Calculated properties

Task: estimate the r2SCAN molecular dynamics result for the recoil ejection of AlF(OH) from the surface of reconstructed OH-terminated amorphous Al2O3 surface with 0.9 HF/nm² added (kick along the outward normal to the group AlF(OH) as a whole, which has 2 Al-O bonds to the surface and whose Al lies 2.05 Å below the highest atom, 1.11 nm² cell at 0 K, one trajectory after a recoil of 16.22 eV) (remark: a learned potential made the glass).
Answer: magnetic moment summed over the atomic spheres of the AlF(OH) at 7.7 fs 0.00 Bohr magnetons, magnetic moment summed over the atomic spheres of the AlF(OH) at 15.67 fs 0.00 Bohr magnetons, magnetic moment summed over the atomic spheres of the AlF(OH) at 24.06 fs 0.00 Bohr magnetons, magnetic moment summed over the atomic spheres of the AlF(OH) at 32.89 fs 0.00 Bohr magnetons, magnetic moment summed over the atomic spheres of the AlF(OH) at 43.39 fs 0.00 Bohr magnetons and magnetic moment summed over the atomic spheres of the AlF(OH) at 55.39 fs 0.00 Bohr magnetons